Computed values

Ni₃SnP₄O₁₆ (Pm, No. 6)
functional: r2SCAN+U
elastic constant C44: 57.2 GPa
elastic constant C55: 52.7 GPa
elastic constant C66: 41.1 GPa
elastic constant C15: -1.1 GPa
elastic constant C25: 1.9 GPa
elastic constant C35: -0.9 GPa

La4Pd3Ga (Pmm2)
functional: r2SCAN
5d-projected electron count per La site in the occupied bands: 2.1
EF-referenced center of mass of the occupied La 5d partial DOS: -1.98 eV
4f-projected electron count per La site in the occupied bands: 0.2
EF-referenced center of mass of the occupied La 4f partial DOS: -1.91 eV
4d-projected electron count per Pd site in the occupied bands: 9.2
EF-referenced center of mass of the occupied Pd 4d partial DOS: -3.35 eV